Compound	Symmetry	Case	Method	Remark	Result
CaNi2Si	P63/mmc	-	revPBE	-	DOS near EF (about ±0.2 eV) 0.559 states/eV per atom
C₂SiW	P6₃mc	-1% equibiaxial strain in (0001)	PBE	-	cell volume per atom 12 Å3/atom
C₄GeSi₃	P3m1	+0.75% axial strain in the [0001] direction	PBEsol	-	cell length a 3.112 angstrom; cell length c 10.27 angstrom; mass per unit volume 3.949 g/cc; mean NN distance 1.901 angstrom; min. C–1NN distance 1.884 angstrom; maximum distance from C to its first-shell neighbors 2.002 angstrom
Nb2CSi	R-3m	-	vdW-DF-cx	doubtful: it includes the strain energy of another functional's geometry	formation energy from the elements -0.5 eV atom⁻¹
GeSbScSe₅Sn	P3m1	+1% equibiaxial strain in (0001)	optB88-vdW	doubtful: it includes the strain energy of another functional's geometry	E_strain 1.672 meV atom⁻¹
Ga2NSb	P3m1	-	revTPSS	-	DOS near EF (about ±0.4 eV) 0.321 states/eV per atom
CrN₃Ti₂	C2/m	-	PBEsol	-	formation energy from the elements -1.5 eV atom⁻¹
Ag₇Li	Fm3̄m	-	r2SCAN	-	Poisson's ratio from the Hill-averaged bulk and shear moduli 0.339; longitudinal sound speed in the polycrystalline material 3.825 km s⁻¹; speed of sound (shear waves, polycrystal) 1.890 km s⁻¹; Debye temperature from elastic wave velocities 245.5 K
DyY	Pm3̄m	-	PET-OMat-S (machine-learned potential)	not the ground state	ΔE (vs. P6̄m2 phase) 131.5 meV atom⁻¹
Ge₃Si	P6̄m2	-1% axial strain in the [11̄00] direction	Tersoff (force field)	without LO-TO splitting	ω_max(Γ) 500 cm⁻¹
PbSe₂O₅ (lead diselenite)	P2₁/c	-0.5% axial strain in the [010] direction	r²SCAN+rVV10	-	CBM effective mass 1.65 m0
O₆Pb₂ScTa	Pmm2	-1% axial strain in the [100] direction	PBE	-	CBM effective mass 0.35 m0